First-principles data

Compound	Symmetry	System	Method	Remark	Result
amorphous In-Ga-O with In:Ga = 1:1	-	Ga atom (bonded to 4 O; 3.04 Å from the defect) at an O vacancy holding two H (charge 0; as two H on metals; the missing O was bonded to 3 In and 1 Ga; nearest metals In at 1.9 Å, In at 2.1 Å, Ga at 2.4 Å, In at 2.5 Å and In at 3.9 Å)	DFT-r2SCAN	not checked against measurements; a learned potential made the glass; with the core hole its sign may differ	initial-state Ga 1s core-level shift (CLS) from the mean Ga binding energy in the defect-free film -0.12 eV; initial-state ΔBE(Ga 1s) vs. the same atom without the defect -0.08 eV
densified amorphous SiO2	-	reaction Si-O + NH3 → Si-NH2 + H-O of one molecule with one Si-O bond, at one 1.61 Å bond picked as typical, with the attacked Si bonded to 4 O, and the leaving O to 2 Si at an angle of 148° to the bond	transition-state theory on r2SCAN+rVV10	not checked against measurements; the glass is a bond-switching model; a higher saddle may lie on the way; no tunnelling or back reaction	log₁₀ A (pre-exponential factor A in s⁻¹, with zero-point correction, 900 °C) 11.2
a-InGaZnO (In:Ga:Zn = 2:3:1)	-	Ga atom (neighbours O at 1.88, 1.92, 1.94 and 2.00 Å; H at 1.61 Å; nearest metal Ga at 2.99 Å; 1.61 Å from the defect) at an O vacancy holding one H (charge -1; as H on metal; the missing O was bonded to 1 In, 2 Ga and 1 Zn; nearest metals In at 1.6 Å, Ga at 2.0 Å, Ga at 2.1 Å, Zn at 2.7 Å and Ga at 3.5 Å)	HSE06 ΔSCF on r2SCAN geometries	not checked against measurements; a learned potential made the glass; it may ionize in a larger cell; metals trap two of the electrons, and in HSE06 such forms are almost never as stable as charge +1; without the cell's charged background, about 0.2 eV higher per unit of positive charge	Ga 2p core-level binding energy shift relative to the Ga average in the defect-free film -0.36 eV
amorphous-phase Ta2O5	-	reaction Ta-O + H2S → Ta-SH + H-O of one molecule with one Ta-O bond, at the transition state, at one 1.94 Å Ta–O bond picked for a low product, with the attacked Ta bonded to 6 O, and the leaving O to 2 Ta at 133° to the bond	r2SCAN+rVV10	a learned potential made the glass; other bonds change too; the attacked bond doesn't fully break; a higher saddle may lie on the way	Bader charge on the attacked Ta atom 2.96 e; Bader effective charge of the departing O atom -1.16 e; net Bader charge on the reacting molecule's S -0.28 e; AIM charge on the hydrogen atom being transferred 0.35 e
trigonal ZrS2	P-3m1	1T phase, [0001] uniaxial tensile loading, remaining stresses relaxed to zero	rev-vdW-DF2	not checked against measurements	engineering tensile strain at peak stress 11.1 %
germanium dangling bond with two Si back-bonds and one Ge back-bond near the SiO2/Si0.5Ge0.5(001) interface, Si0.5Ge0.5 relaxed	-	0.5 Å into the Si0.5Ge0.5 from interface 2, total charge 0, reaction: Ge-H + HF → Ge-F + H2	RPBE	one path at one site in one model; not checked against measurements	energy of the reaction's starting structure, taking the isolated uncharged passivated site plus HF in vacuum as zero 0.55 eV; TS energy vs. isolated neutral passivated site + HF(g) 1.79 eV; ΔE_rxn (separated reactants → separated products) -0.15 eV
Si vacancy near the Si2N2O/Si(001) interface	-	5.0 Å into Si from interface 2, 4-fold Si-coordinated site	HISS	one site in one model; a nearby site is lower; a lower state of another sort isn't counted; the carrier is trapped on other atoms nearby; the same calculation in HSE06 missed its lab check	spacing of the (q/q−1) and (q+1/q) charge transition levels, U_eff = ε(q/q−1) − ε(q+1/q), at q = -1 0.60 eV
amorphous Y2Si2O7	-	one Ne atom, at one cell's bottleneck, in a ring of 2 Y, 3 Si and 5 O atoms, centred 1.22 Å from the nearest atom of the undisturbed glass, closest contact Ne to O 2.34 Å	PBE0-D3(BJ) on r2SCAN+rVV10 geometries	not checked against measurements; a learned potential made the glass; bonds of the glass change	energy barrier for permeation from the gas phase to the highest saddle point on the most favourable path through the glass 2.27 eV; migration barrier from the lowest-energy site to the highest saddle point on the most favorable path through the glass 2.07 eV
cubic NiSi2	Fm-3m	La incorporated on the Ni sublattice	PBEsol on r2SCAN geometries	not checked against measurements	defect formation energy of dissolved La, chemical potentials fixed by bulk La and bulk Ni 5.49 eV
hexagonal MoC	P-6m2	bound F–vacancy pair, with the vacancy on the C site,, F coordination: 6 Mo + 8 C	r2SCAN+rVV10 on rescaled r2SCAN geometries	not checked against measurements	ZPE-uncorrected E_bind(F_i–vacancy) with attraction taken as positive 4.87 eV; F–vacancy binding energy (relative to interstitial F, positive for attraction, with r2SCAN ZPE correction) 4.92 eV
aqueous Si-Si bond cleavage of Si(OH)F-Si by OH⁻ plus N(CH3)4⁺, ten-atom silicon cage capped with H, edge site, as on the (100) face (cluster model)	-	3 additional explicit water molecules, 1 M preassociated etchant, associative pathway	LC-ωPBE-D3(BJ)/SMD//B3LYP-D4	this method missed its lab check; the change with temperature is unreliable	decadic logarithm of the Eyring–Polanyi rate per bond in s⁻¹ at 80 °C with the pre-formed etchant complex at 1 mol dm⁻³ 4.2
an O vacancy with added 2 H near the interface of amorphous La2O3 on amorphous SiO2	-	1.6 Å into the amorphous SiO2 from interface 1	DFT-HSE06	one site in one model; not checked against measurements	binding energy of 2 H relative to free atoms (positive = bound), in charge state 0 before and after 5.03 eV; energy released on binding 2 free H atoms, for E_F = E_CBM of amorphous La2O3 5.03 eV
gas-phase silylation MnCp2 + SiH4 → Mn(SiH3)Cp + CpH	-	-	ωB97X-D3(BJ)	-	d(H–Si) of the reacting bond in the second reactant 1.48 Å; H–Si Mayer bond order in the second reactant (reacting bond) 0.96
product complex of the gas-phase ligand exchange Cu(dmap)2 + AlH(CH3)2 → CuH(dmap) + Al(dmap)(CH3)2	-	doublet; dmap: 1-dimethylamino-2-propoxide	r2SCAN-D4//ωB97X-D3(BJ)	not checked against measurements	enthalpy relative to the separated reactants at 298 K -249.5 kJ/mol
clean Si(001)-(2×1) under +3.0% biaxial strain	-	reaction Bi (second layer) + Si (top layer) → Bi (top layer) + Si (second layer) (direct exchange between the top two layers; the two bonded atoms swap places directly, with no adatom or vacancy to help), in-plane supercell area 2.51 nm²	transition-state theory on r2SCAN+rVV10	not checked against measurements; a bare dimer is flat rather than buckled in some state; its electronic state is in doubt; on this stretched face a flat dimer may be lower	common logarithm of the rate constant in s⁻¹ for going from an intermediate over the barrier at 400 °C 7.8; common logarithm of the rate constant in s⁻¹ for going from an intermediate over the barrier at 600 °C 9.0; common logarithm of the rate constant in s⁻¹ for going from an intermediate over the barrier at 800 °C 9.7; common logarithm of the rate constant in s⁻¹ for going from an intermediate over the barrier at 1000 °C 10.2
o-HfO2	Pca21	Sc–Si defect pair (Sc_Hf–Si_Hf), charge 0, spin 1/2, about C1 symmetry, nucleus: Si with 6 O at 1.77 to 1.87 Å, part of the defect, 1.77 Å from the atom with the most spin	DD-PBE0 on HSE06 geometries	a lower, rearranged state exists; the electron may be partly the host's own; the isotropic part lacks core polarization	²⁹Si isotropic hyperfine coupling constant 32.3 MHz; b(²⁹Si) (A∥ = a + 2b) -0.64 MHz